fourth transition state in the aqueous cleavage of the Si-N bond of Si(NH2)(OH)2-NHSiH3 (a cluster model of silicon nitride) by HF with H3PO4, 3 further explicit waters, etchant at 1 mol/L, its parts already together, associative path; at this point: 3 H transfers by B3LYP-D4/C-PCM => Si–N distance to the leaving group 1.946 Å, imaginary-mode frequency ν_i (magnitude) 554 cm⁻¹
third transition state in the aqueous cleavage of the Si-N bond of Si(NH2)2(OH)-NH2 (a cluster model of silicon nitride) by HO2⁻ (keeping its O-O bond), 3 further explicit waters, etchant at 1 mol/L, associative path; at this point: H transfer by B3LYP-D4/C-PCM => Si–N distance to the leaving group 2.052 Å, imaginary-mode frequency ν_i (magnitude) 948 cm⁻¹
second intermediate in the aqueous cleavage of the Si-N bond of SiF2-NH in the ring SiF2NH(SiH2NH)3 (a cluster model of silicon nitride) by HF, 3 further explicit waters, etchant at 1 mol/L, associative path; at this point: adduct by B3LYP-D4/C-PCM => Si–N distance to the leaving group 1.850 Å
second intermediate in the aqueous cleavage of the Si-N bond of Si(NHSiH3)(NH2)2-NH2 (a cluster model of silicon nitride) by HO2⁻ (keeping its O-O bond), 3 further explicit waters, etchant at 1 mol/L, associative path; at this point: adduct by B3LYP-D4/C-PCM => Si–N distance to the leaving group 2.095 Å, d(Si–O) of the new bond 1.748 Å, angle subtended at the central atom by the added group and the leaving group 175 °
intermediate IM1 of aqueous-phase Si-N bond hydrolysis facilitated by H3PO4 in the Si3N4 model cluster SiF3-NHSi(OH)3, 3 further explicit waters, etchant at 1 mol/L, associative path; at this point: adduct by B3LYP-D4/C-PCM => Si–N distance to the leaving group 1.716 Å, d(Si–O) of the new bond 1.836 Å, angle subtended at the central atom by the added group and the leaving group 91 °
first intermediate in the aqueous cleavage of the Si-N bond of Si(NH2)3-NH2 (a cluster model of silicon nitride) by F⁻, 6 further explicit waters, etchant at 1 mol/L, associative path; at this point: adduct by B3LYP-D4/C-PCM => Si–N distance to the leaving group 1.829 Å, d(Si–F) of the new bond 1.885 Å, angle subtended at the central atom by the added group and the leaving group 176 °
the third transition state in the aqueous cleavage of the Si-N bond of Si(OSiH3)(NH2)2-NHSiH3 (a cluster model of silicon oxynitride) by H2F3⁻, 3 further explicit waters, etchant at 1 mol/L, associative path; at this point: Si-F forms by B3LYP-D4/C-PCM => Si–N distance to the leaving group 1.735 Å, imaginary-mode frequency ν_i (magnitude) 120 cm⁻¹, forming Si–F bond distance 2.661 Å, angle between the incoming and leaving groups at the reaction center 86 °
the first intermediate in the aqueous cleavage of the Si-N bond of SiF3-NHSiH3 (a cluster model of silicon nitride) by H3PO4, no further explicit waters, etchant at 1 mol/L, associative path; at this point: adduct by B3LYP-D4/C-PCM => Si–N distance to the leaving group 1.701 Å, d(Si–O) of the new bond 1.917 Å, angle subtended at the central atom by the added group and the leaving group 87 °